DFT results

the AgLaSe3Sr (100) surface (P2_1/m) (slab thickness = 15.3 Å) was studied in HISS+SOC, where its calculated minimum direct band gap equals 2.398 eV.
Ag replacing Fe in L12 Fe3Ge (site fraction 1/24) was studied in r²SCAN, where its N(E) within ~0.4 eV of EF equals 0.539 states/eV per atom, its degree of spin polarisation around EF equals -5.12 %, its net magnetic moment of the simulation cell (spin only) equals 56.91 Bohr magnetons and its maximum site-projected spin moment equals 2.624 Bohr magnetons.
Within SevenNet-0+D3(BJ) (machine-learned potential), F replacing O (site 1 of 2) in K2O4Zn3 (C2/c) (site fraction 1/16) is found to have a substitution energy of -0.6 eV.
Ag substituting for Zn in TiFe4Zn (F-43m) (1 in 4) was studied in BEEF-vdW (remark: doubtful: it includes the strain energy of another functional's geometry), where its substitution energy equals 0.9 eV.
the InLaSc (001) surface (P4/nmm) (slab thickness = 7.8 Å) was studied in LDA (remark: doubtful), where its N(E) within ~0.2 eV of EF equals 1.388 states/eV per atom.
Within HSE06, a neutral vacancy on the Zn sublattice in Ga8InZn6 (R-3) (supercell size: 30 atoms, reference: pure elements) (remark: doubtful: it includes the strain energy of another functional's geometry) is found to have an E_form of 0.1 eV.
Within PBEsol, a neutral Li-on-V antisite in LiVO2 (I41/amd) (32-atom cell, from the pure elements) is found to have an E_form of -0.4 eV.
Within PBEsol, MgO4Zn3 (P2_1/m) is found to have a ΔEf of -1.7 eV/atom.